First-principles data

Ta₂NbFe₈Al [P3m1, No. 156]; r2SCAN meta-GGA; volume 13.2 A^3/atom
BaIn2ThTe4 [P2/m]; r²SCAN+rVV10; hole effective mass at 4° from the c axis 0.20 mₑ; effective mass of holes in the b direction 0.30 mₑ; hole effective mass at 4 degrees from the direction perpendicular to the bc plane 0.39 mₑ
ThIn₃ [Pm3̄m, No. 221]; r2SCAN meta-GGA; ωp 6.47 eV; root-mean-square Fermi velocity 9.37 ×10⁵ m/s; figure of merit ρ0λ 11.4 ×10⁻¹⁶ Ω m²
FeZr6Cl14 [Cmce]; r²SCAN+rVV10; b-axis electron effective mass 16 mₑ; electron effective mass along [100] 30 mₑ; c-axis electron effective mass 32 mₑ
Ti₅TaRu₄ [P4/mmm, No. 123]; r2SCAN meta-GGA; G-modulus 104 GPa; elastic modulus 268 GPa; Poisson coefficient 0.29; mass density 9.13 g/cm^3; modulus of hydrostatic compression 209 GPa; universal anisotropic index 0.23
Ca₅Al₂P₆ [Pbam, No. 55]; r2SCAN meta-GGA; elastic modulus c11 138 GPa; elastic modulus c12 21.9 GPa; elastic modulus c13 27.7 GPa; elastic modulus c22 118 GPa; elastic modulus c23 38.7 GPa; elastic modulus c33 135 GPa
distorted infinite-layer CaFeO₂; r²SCAN+U shifted to the HSE06 gap; direct absorption onset at α = 1 μm⁻¹ 2.91 eV; calculated excess of the optical onset over the energy gap 0.10 eV; direct absorption onset at α = 10 μm⁻¹ 4.06 eV; absorption coefficient at 589 nm from direct transitions 0.00 per μm; ideal PCE at 0.5 μm absorber thickness (direct transitions only) 5.4 %
Mg₃Au₁₂Ga [P4/mmm, No. 123]; r2SCAN meta-GGA; ωp 6.85 eV; root-mean-square Fermi velocity 9.98 ×10⁵ m/s; figure of merit ρ0λ 10.9 ×10⁻¹⁶ Ω m²; minimum plasma energy ħω_p 6.40 eV; highest plasma frequency ωp in any direction 7.06 eV; ρλ along the most favorable axis 10.3 ×10⁻¹⁶ Ω m²
IrSbTe [P2₁3, No. 198]; GW (G₀W₀@r²SCAN); calculated smallest direct gap 1.56 eV; Z_VBM 0.79; QP renormalization factor Z_CBM 0.80; calculated fundamental gap including spin–orbit effects 1.09 eV; calculated smallest direct gap including spin–orbit coupling (SOC) 1.49 eV
CoSbAs [P2₁/c, No. 14]; r2SCAN meta-GGA; elastic modulus c44 83.3 GPa; elastic modulus c55 75.2 GPa; elastic modulus c66 109 GPa; elastic modulus c15 14.3 GPa; elastic modulus c25 -11.7 GPa; elastic modulus c35 -33.2 GPa
TiO(SO₄) [Pnma, No. 62]; r2SCAN meta-GGA; magnitude of CQ(S) 1.63 MHz; highest NQR transition frequency for S 0.910 MHz
AuAs₂ [Pnnm, No. 58]; r2SCAN meta-GGA; density of electronic states at εF 0.42 per eV per atom
Tl₃IBr₂ [P3̄m1, No. 164]; r²SCAN+rVV10; average volume of thallium atoms by Bader partitioning 33.1 Å^3; average volume of iodine atoms by Bader partitioning 49.6 Å^3; average volume of bromine atoms by Bader partitioning 39.0 Å^3
PdPtZn₄ [C2/m, No. 12]; r2SCAN meta-GGA; 450 nm reflectance 47 %; 550 nm reflectance 61 %; 633 nm reflectance 68 %; 650 nm reflectance 69 %
AuGaSe₂ [Cc, No. 9]; r²SCAN+rVV10; elastic modulus c46 6.0 GPa
Rb₃Sc₂Cl₉ [R3̄c, No. 167]; r²SCAN+rVV10; Pugh's ratio B/G 2.37; longitudinal acoustic velocity 3.29 km s⁻¹; transverse wave speed cT 1.71 km s⁻¹; Debye velocity 1.92 km s⁻¹; ΘD 189 K; κph,min 0.41 W m-1 K-1